Simulation summary

| formula | system | theory | remark | log10 θeq of the intact molecule at 400 °C, neglecting reactions |
|---|---|---|---|---|
| OH-terminated amorphous SiO2 (4.1 OH nm⁻²) | TaCl5 adsorbed on a full inhibitor layer of (dimethylamino)trimethylsilane (bound by SiMe3(NMe2) + H* → SiC3H9* + C2H7N; 2.8 per nm²), in-plane cell area 1.45 nm², pressure of the gas 10 Pa | transition-state theory on HSE06-D3(BJ)//r²SCAN+rVV10 | not checked against measurements; one patch of a glass that a learned potential made; the slab has a lower form; with estimated vibrations | -8.6 |